Simulation summary

Cu at the Σ5 (210)[001] symmetric tilt grain boundary in fcc Rh, substituting for Rh, 1.24 solute atoms per nm² | PBEsol + Landauer transport (remark: the same calculation in r2SCAN missed its lab check on pure metals' clean boundaries; may not be converged) | increase in resistance-area product over the clean boundary: 0.045 fΩ m² | RA product: 0.363 fΩ m² | ⟨R⟩, average electron reflection probability: 45.9 % | conductance per area from the Landauer formula: 1.265 ×10¹⁵ S/m²
bcc-Mo bicrystal, asymmetric Σ23 (5 -14 3)/(-5 -13 6), 40.5°, with O interstitial at the boundary, site ranked 45 of 86 from the most stable by a learned potential, 0.66 solute atoms per nm² | r²SCAN + Landauer transport (remark: this method missed its lab check on pure metals' clean boundaries) | increase in resistance-area product over the clean boundary: 0.033 fΩ m² | RA product: 0.960 fΩ m² | R̄ (incident from (5 -14 3) grain): 54.3 % | R̄ (incident from (-5 -13 6) grain): 53.6 % | conductance per area from the Landauer formula: 0.5614 ×10¹⁵ S/m²
Cl at the asymmetric 35.4° grain boundary (1 -4 1)/(-11 -4 5) (Σ27) in L12 Al3Sc, lowest arrangement found, 1.88 solute atoms per nm² | r²SCAN + Landauer transport (remark: this method missed its lab check on pure metals' clean boundaries; the solute changed the boundary's structure; a lower structure may exist) | increase in resistance-area product over the clean boundary: 0.3 fΩ m² | RA product: 2.07 fΩ m² | R̄ (incident from (1 -4 1) grain): 54.7 % | R̄ (incident from (-11 -4 5) grain): 53.7 % | conductance per area from the Landauer formula: 0.2616 ×10¹⁵ S/m²
O at the (11-22)[1-100] symmetric tilt grain boundary in hcp Ru, interstitial, 4.23 solute atoms per nm² | LAK + Landauer transport (remark: the same calculation in r2SCAN missed its lab check on pure metals' clean boundaries; may not be converged) | increase in resistance-area product over the clean boundary: 0.23 fΩ m² | RA product: 0.624 fΩ m² | ⟨R⟩, average electron reflection probability: 51.2 % | conductance per area from the Landauer formula: 0.8207 ×10¹⁵ S/m²